Computed values

compound, space group, case, theory, result
tetragonal RuCu2Zn5 intermetallic, I4/mmm, -, r2SCAN, volume 12.9 Å³ per atom
tetragonal calcium tin oxide Ca9Sn3O2, P4/mmm, -, r²SCAN+rVV10, mean surface energy of the equilibrium shape 0.97 J/m²; share of the equilibrium shape on its main form of face 28 %; flatness of the equilibrium shape 1.07; elongation of the equilibrium shape 1; sphericity of the equilibrium shape 0.96; formation energy of a 5 nm particle -1.282 eV per atom
LaSnBi, P4/nmm, -, r2SCAN, surface energy of the lowest termination of the easiest face 0.37 J/m²; work function of the lowest termination of the easiest face 4.93 eV
Th2Cu7Ga3, P2/m, (001) surface, RPBE, adsorption energy of OH by RPBE -1.69 eV; adsorption energy of Cl by RPBE -2.22 eV; adsorption energy of Cl less that of OH by RPBE -0.537 eV
triclinic Cd3(BO3)2, P-1, (101) surface, r²SCAN+rVV10, surface energy 0.84 J/m²
nickeline (NiAs), P6_3/mmc, "(10-10) surface, ISPIN = 1", r²SCAN+rVV10, surface energy 1.17 J/m²
orthorhombic barium aluminum oxide Ba3AlO5, Pnma, -, r2SCAN, bulk modulus 77 GPa
tetragonal Sc4Ni3Ru intermetallic, P4/mmm, -, r2SCAN, magnetic moment 0.00 μB per atom
tetragonal copper magnesium oxide Cu2MgO4, I4_1/amd, -, r²SCAN+U+rVV10, magnetic moment 0.00 μB per atom
orthorhombic sodium copper arsenide Na2CuAs, Cmcm, -, PBEsol, mean surface energy of the equilibrium shape 0.54 J/m²; share of the equilibrium shape on its main form of face 39 %; flatness of the equilibrium shape 1.27; elongation of the equilibrium shape 1.62; sphericity of the equilibrium shape 0.87; formation energy of a 5 nm particle -0.241 eV per atom
trigonal AcH2I, P-3m1, -, r²SCAN+rVV10, volume 23.0 Å³ per atom
hexagonal Ti7Co3 intermetallic, P6_3mc, -, r2SCAN, density 5.60 g/cm³; energy above competing phases 115 meV/atom; cohesive energy 4.83 eV/atom; states at Fermi level 0.97 per eV per atom